HISS predicts that the (010) face of AlGaPSb (Cm) (6.1-Å-thick slab) has an ionisation energy of 5.66 eV.
HSE06 predicts that a (100) surface slab of B2CoMo2 (film thickness ~11 Å) has a calculated VBM–CBM gap of 0.00 eV.
LDA gives a Cr_{Rh}^{0} center (next to 2 Cr and 10 Rh) in CrRh8 (I4/mmm) (27-atom simulation cell, Rh-rich chemical potentials) (remark: doubtful: it includes the strain energy of another functional's geometry) a ΔEf of 0.62 eV.
r²SCAN+SOC predicts that a Mg_{Sb} center in BaCuSbSe3 (P-1) (sublattice concentration 1/6) (remark: doubtful: it includes the strain energy of another functional's geometry) has an energy of substitution of -2.68 eV.